Computed values

cubic CoSi2 (space group Fm-3m, cubic), freestanding 1.24-nm-thick (100)-oriented thin film, 9-layer slab, Si-terminated on both sides; RPBE on rescaled r2SCAN geometries; N(E_F): 0.523 states/(eV atom)
amorphous Al2O3 with 7.2 OH/nm², reaction O-[C5H15N2Si]* + MoO2Cl2 → O-MoOCl2(O[C5H15N2Si])* at a full inhibitor layer of tris(dimethylamino)(methyl)silane (bound by SiMe(NMe2)3 + H* → SiC5H15N2* + C2H7N; 1.8 per nm²), 1.11 nm² of surface per supercell; HSE06-D3(BJ)//r2SCAN+rVV10 (remark: not checked against measurements; one patch of a glass that a learned potential made; other bonds change too; the slab has a lower form); transition-state level, with the zero of energy at the separated reactants: 0.16 eV; E_TS − E_IS, with the adsorbed state as initial state (IS): 1.43 eV; final-state energy with products adsorbed, relative to reactants at infinite separation: -0.78 eV